At the r2SCAN meta-GGA level, MgRuGa (space group Pmmm) (+1.6% biaxial strain in the (100) plane) (remark: without LO-TO splitting) shows an ω_max(Γ) of 304 cm-1.
At the DFT (PBEsol) level, orthorhombic HfPt5 (space group No. 65) (remark: without LO-TO splitting) shows an ω_max(Γ) of 176 cm-1.
According to DFT (PBEsol), rhombohedral LaLiAuAg (space group No. 160) (remark: without LO-TO splitting) has an ω_max(Γ) of 339 cm-1.
According to MACE-MPA-0 (machine-learned potential), tetragonal FeCo2Mg4 (space group No. 139) (remark: without LO-TO splitting) has an ω_max(Γ) of 281 cm-1.
According to BEEF-vdW, orthorhombic Pb3CdTe4 (space group No. 47) (remark: without LO-TO splitting) has an ω_max(Γ) of 108 cm-1.
According to PET-OMAD-S (machine-learned potential), tetragonal Cd3SnTe4 (space group No. 121) (fixed Zn3SnTe4 cell) (remark: without LO-TO splitting) has an ω_max(Γ) of 197 cm-1.
At the r2SCAN meta-GGA level, orthorhombic ordered Cs0.2K0.8Cl (space group No. 71) (fixed CsRb4Cl5 cell) (remark: without LO-TO splitting) shows an ω_max(Γ) of 158 cm-1.
At the r2SCAN meta-GGA level, tetragonal AlB2N3 (space group No. 119) (remark: without LO-TO splitting) shows an ω_max(Γ) of 1128 cm-1.